Simulation summary

Crystal & Symmetry & Case & Functional & Remark & Result \\
\hline
CeCuOP & R-3m & - & MACE-MPA-0 (machine-learned potential) & - & minimum optical phonon frequency ω_min at the Γ point (imaginary modes negative) 79.54 cm^-1 \\
In3GaP3Sb & Amm2 & - & r2SCAN+SOC & - & heat of formation -0.33 eV atom⁻¹ \\
CoCu4Ni5 & P4/mmm & - & PBEsol+SOC & - & density of states N(E) averaged over approximately EF ± 0.2 eV 1.097 states/eV per atom; highest spin moment of any atom 1.647 μ_B; magnitude of the largest atomic orbital magnetic moment 0.076 μ_B \\
Ir2SnU2 & P4/mbm & - & DFT (LDA) & doubtful: it includes the strain energy of another functional's geometry & heat of formation -0.38 eV atom⁻¹ \\
TaMo6Cr & Cm & - & DFT-r2SCAN & - & atomic volume 15.4 A^3/atom \\
C4H7I2NTe2 & Cc & - & DFT-r2SCAN & - & bulk modulus 8 GPa \\
Y2ScGaN4 & I-4m2 & - & DFT-HSE06 & - & absorption edge at α = 10 μm⁻¹ 2.542 eV; optical reflectance for 589 nm light 27.72 %; index of refraction n for 589 nm light 3.223; imaginary part of the refractive index at 589 nm 0.051; index of refraction n for 193 nm light 2.442; imaginary part of the refractive index at 193 nm 1.633 \\
As3In5S3 & Pmm2 & (010) plane strained biaxially by +2.4% & PBE0 & - & calculated band gap 1.59 eV \\
WC-type ZrSe & P-6m2 & - & PET-OMat-S (machine-learned potential) & - & bulk modulus 115 GPa \\
Co3Ga3MoTi & P-4m2 & - & DFT-PBEsol & - & atomic volume 12.7 A^3/atom \\
Se8SnTa2Zr & P2/m & - & SCAN+rVV10 & - & heat of formation -0.85 eV atom⁻¹ \\
Cu4In2ScTi & P4/mmm & P4/mmm atomic arrangement with 100% mixed pairs & DFT-r2SCAN & - & density of states N(E) averaged over approximately EF ± 0.4 eV 0.332 states/eV per atom \\
ScRu2GeSi & I4mm & - & PBEsol+SOC & - & density of states N(E) averaged over approximately EF ± 0.2 eV 0.593 states/eV per atom \\
C6H10Cl4N4Sn & P-1 & under an applied pressure of 1 GPa & HSE06+D3 & - & calculated band gap 2.43 eV \\
Hg2Be4Se3Te3 & P3m1 & - & DFT-PBEsol & - & heat of formation -0.31 eV atom⁻¹ \\
Ag3Pt2Ti3 & R-3m & - & BLYP & - & density of states N(E) averaged over approximately EF ± 0.2 eV 1.180 states/eV per atom \\
Al2Ni9Si & P4/mmm & under an applied pressure of 6 GPa & DFT-r2SCAN & - & density of states N(E) averaged over approximately EF ± 0.4 eV 0.866 states/eV per atom \\
InSSbSe2 & P3m1 & +1% [11-20] uniaxial strain, lateral dimensions fixed & HSE06+D3(BJ) & - & calculated band gap 0.84 eV \\
Ni7Ga3 & C2/m & - & DFT-HSE06 & - & calculated band gap 0.00 eV \\
ordered GaSb0.5As0.5 & Ima2 & - & DFT-HSE06 & doubtful: it includes the strain energy of another functional's geometry & total energy with respect to the Cmmm-ordered phase 16.46 meV per atom \\
Co6Mn & C2/m & - & SevenNet-l3i5 (machine-learned potential) & - & heat of formation 0.03 eV atom⁻¹ \\
CoFCl & P21/m & spins 90° spiral & LDA+U & - & net magnetization 0.00 Bohr magnetons per atom \\
C13H6Cl2N3O2 & P21/c & (001) in-plane biaxial strain of -4.5%, no out-of-plane cell relaxation & HSE06+D3 & - & calculated lowest direct bandgap 1.273 eV \\
PbZn4Te5 & R-3m & at 4 GPa & PET-OMat-S (machine-learned potential) & - & atomic volume 24.4 A^3/atom \\